Computed values

| formula | symmetry | case | functional | result |
|---|---|---|---|---|
| Nb₂RuCu | I4/mmm, No. 139 | - | PBEsol | DOS within ~0.2 eV of E_F 0.766 states/eV per atom; Fermi-surface average of v_F 4.533 10⁵ m/s; G_H 47.23 GPa; E_Hill 132.1 GPa; single-crystal elastic constant C11 232.8 GPa; single-crystal elastic constant C12 224.0 GPa |
| fluorite-type PtSn₂ | - | - | PBEsol | DOS within ~0.2 eV of E_F 0.347 states/eV per atom; Fermi-surface average of v_F 8.876 10⁵ m/s; G_H 26.47 GPa; E_Hill 73.40 GPa; single-crystal elastic constant C11 150.8 GPa; single-crystal elastic constant C12 85.92 GPa |
| YB₆ | Pm3̄m, No. 221 | under 10 GPa pressure | LDA | DOS within ~0.2 eV of E_F 0.116 states/eV per atom |
| gamma-TiAl | - | under 2 GPa pressure | LDA | DOS within ~0.2 eV of E_F 0.893 states/eV per atom; Fermi-surface average of v_F 3.722 10⁵ m/s |